| crystal | symmetry | case | functional | remark | result |
|---|---|---|---|---|---|
| gas-phase insertion reaction of SiF<sub>2</sub> with Si(CH<sub>3</sub>)<sub>4</sub> giving CH<sub>3</sub>Si(CH<sub>3</sub>)<sub>2</sub>SiF<sub>2</sub>CH<sub>3</sub> | - | - | r2SCAN-D4//ωB97X-D3(BJ) | - | enthalpy change of the reaction at 298 K -152.7 kJ mol⁻¹ |
| amorphous InGaZnO<sub>4</sub> generated with a cooling rate of 270 K/ps | - | O atom (of a hydroxyl; neighbours Ga at 1.88 Å (which has 4 O), In at 2.24 Å (6 O), Zn at 2.25 Å (5 O); H at 1.001 Å; 1.0 Å from the defect) at interstitial H (charge +1; as a hydroxyl; nearest metals Ga at 2.3 Å, Ga at 2.7 Å, Zn at 2.7 Å, In at 2.8 Å and Zn at 3.0 Å) | LAK with a full core hole on r2SCAN geometries | such values missed their lab check; a learned potential made the glass | chemical shift of the O K absorption edge onset vs. the same atom with the defect absent 2.12 eV; O K-edge XAS spectral centroid relative to that of the same atom in the absence of the defect 1.02 eV |
| amorphous SiO<sub>2</sub> surface carrying 4.1 × 10¹⁴ OH/cm² | - | band of the Si-O stretch of OH bonded to Hf and Si (one mode per cell) at the reacting site before the step O-H* + O-HfBr3* → (O)2HfBr2* + HBr (earlier: HfBr4 binds at O-H and loses Br as HBr), 1.5 nm² cell | rev-vdW-DF2 | not checked against measurements; one small patch, and a learned potential made the glass | integrated IR absorption intensity per cell, polarised along the surface normal 17 km/mol |
| cobalt (Co) | Fm-3m, no. 225 | interstitial C paired with interstitial O, 108-site supercell, 3.70 Å apart, sharing 1 host neighbour, C beside 6 Co, O beside 6 Co | RPBE on rescaled r2SCAN geometries | not checked against measurements | pair binding energy (positive when binding is favorable) -0.054 eV |